HSE06 run on bismuth tantalum oxide (Bi7Ta3O18) in No. 1 finished: heat of formation = -1.85 eV atom⁻¹